First-principles data

At the r2SCAN+rVV10 level, LiTlCd2Se4 (I-42m, No. 121) shows an energy of formation of -0.72 eV per atom.
According to r2SCAN, Hf3O3N2 (Cmc21) has a shear modulus of 84 GPa and a Young's modulus of 223 GPa.
According to LDA, TlScHf2N2(20-21) (P6_3/mmc, No. 194) has a surface energy of 1.81 J/m².
At the r2SCAN+rVV10 level, NaCaMgCo2Ge2 (P4/nmm, No. 129) shows an energy of formation of -0.26 eV per atom.